Computed values

HSE06 run on Li5HF4 (space group R-3m), palladium-for-lithium substitution (site 2 of 3), 1 out of 20 (remark: doubtful: it includes the strain energy of another functional's geometry) finished: substitutional energy = 2.90 eV
r²SCAN run on Sr2CoVO6 (space group Fm-3m) finished: G_H = 113.6 GPa, VRH-averaged elastic modulus E = 285.2 GPa, stiffness matrix element C11 = 319.4 GPa, stiffness matrix element C12 = 131.3 GPa, stiffness matrix element C44 = 128.9 GPa, ν_H = 0.255
r²SCAN run on BaY3Ru (space group P63/mmc), neutral yttrium vacancy defect, relative to the pure elements, supercell of 30 atoms finished: E_f = 2.28 eV
HSE12s run on BaGaAl (space group P3m1), neutral barium interstitial, 54 atoms per supercell finished: electronic DOS in a window of about ±0.4 eV centered on the Fermi energy = 0.537 states/eV per atom
BEEF-vdW run on Mg3Pt3Al2 (space group P63/mcm), neutral platinum interstitial, relative to the pure elements, supercell of 32 atoms finished: E_f = -0.07 eV
PBEsol run on Hf3Ir2Au3 (space group P-62m), cadmium-for-gold substitution, 1 out of 9 finished: substitutional energy = 0.44 eV
HSE06 run on ordered Al0.25Ga0.75P0.25As0.5Sb0.25 (space group P1) finished: density = 4.735 g/cm^3, average nearest-neighbor distance = 2.442 Å, a-axis lattice constant = 5.740 Å, b = 5.740 Å, lattice constant c = 7.023 Å, average bond length from Ga to its 4 closest atoms = 2.487 Å
HSE06 run on NbW2 (space group P-3m1) finished: electronic DOS in a window of about ±0.4 eV centered on the Fermi energy = 0.406 states/eV per atom